Calculated properties

LDA+U gives BaCF$_2$MnO$_3$ [#176] (FM spin arrangement) a total magnetic moment per atom of 0.62 Bohr magnetons per atom.

PET-OMat-S (machine-learned potential) predicts that Fe3Pd3Mn2 [Pmmm] (-0.8% biaxial strain in the (001) plane) (remark: not the ground state) has a strain energy of 1.316 meV/atom and a mean in-plane normal stress in the tension-positive convention of -1.925 GPa.

r²SCAN+D3(BJ) predicts that CS2 [R-3c] (at 1 GPa) has a harmonic average of the effective mass of holes over crystal directions of 1.720 m_0 and a median optical transition energy of 4.397 eV.

r²SCAN predicts that GaO$_3$Si [#162] has an atomic volume of 11.5 Å³ per atom.